Computed values

orthorhombic ordered Cs2N3Br0.5Cl0.5 (space group Cmmm); PET-MAD-S 1.6 (machine-learned potential); polycrystalline transverse sound velocity 1.566 km/s; Debye temperature derived from elastic moduli 173.0 K
Au4Ag5InSn2 (space group P3m1), neutral Ag-on-In antisite, 48-atom cell, from the pure elements; DFT-r2SCAN (remark: doubtful); formation energy E_f -0.18 eV
orthorhombic Y6Rh5Ga (space group Immm); DFT-r2SCAN; a 4.855 Å; unit-cell edge length b 6.903 Å; cell parameter along the c axis 14.63 Å; ρ_calc 7.571 g/cm^3; avg. NN distance rNN 2.960 Å; minimum interatomic distance 2.946 Å
tetragonal ScRuGa5 (space group P4/mmm), neutral Ga-on-Sc antisite (GaSc), periodic cell with 28 atoms; HISS; DOS within ~0.4 eV of EF 0.351 states/eV per atom